DFT results

* wurtzite aluminum nitride, Ge-vacancy pair (Ge(Al)–V(Al)): PBE0 transition level above valence band (+2/+1) 0.63 eV, transition level above valence band (+1/0) 1.77 eV, transition level above valence band (0/-1) 2.38 eV, transition level above valence band (-1/-2) 2.78 eV
* ordered GaAs₀.₂₅P₀.₇₅(110) slab (P4̄3m), terminated by Ga₂P₂ over Ga₂AsP, from the bulk band edges: HSE06 ionization potential 5.6 eV